Simulation summary

| formula | case | method | remark | result |
|---|---|---|---|---|
| dried amorphous SiO2, with strained, exposed Si and 1.4 free OH per nm² | O atom (in C6H15O3Si; bonded to C and Si; accepting an H bond from O) of reacted Si(OEt)4 (split into C6H15O3Si (on O) and C2H5O (on Si)), coverage 0.69 per nm² | r2SCAN ΔSCF on r2SCAN+rVV10 geometries | its lab check passed, but had no case like this; one small patch, and a learned potential made the glass; the surface is metastable, as it has a lower form; other products may be lower | core-level O 1s binding energy (from the vacuum level of the adsorbate-free surface, calibrated to one measured line) 538.18 eV; core-level O 1s binding-energy shift (relative to the substrate's own line) 0.01 eV; initial-state part of the O 1s shift (relative to the substrate's own line) 0.16 eV; final-state (screening) part of the O 1s shift (relative to the substrate's own line) -0.15 eV |
| clean (-111)-oriented monoclinic HfO2 surface | surface O atom (bonded to 3 Hf, and to Mo of the adsorbate; 0.4 Å below the adsorbate-free surface's top heavy atom) beside reacted MoF6 (split into F5Mo (on Hf and O) and F (on Hf)), coverage 0.76 per nm² | PBEsol ΔSCF on r2SCAN+rVV10 geometries | its lab check passed, but had no case like this; other products may be lower | core-level O 1s binding energy (from the vacuum level of the adsorbate-free surface, calibrated to one measured line) 535.84 eV; core-level O 1s binding-energy shift (relative to the substrate's own line) 0.19 eV |
| α-Al2O3 (0001) (hydroxylated, bridging OH: 15.3 nm⁻²) | O atom (in AlHO; bonded to H and Al) of the adsorbed product of the step (O)2AlMe* + H2O → (O)2Al(OH)* + CH4 (earlier: AlMe3 monomer binds at O-H and loses Me as CH4, then the grafted group loses Me as CH4 to another O-H), coverage 0.73 per nm² | PBEsol ΔSCF on r2SCAN+rVV10 geometries | its lab check passed, but had no case like this; the product may have lower forms | core-level O 1s binding energy (from the vacuum level of the adsorbate-free surface, calibrated to one measured line) 536.18 eV; core-level O 1s binding-energy shift (relative to the substrate's own line) 1.84 eV |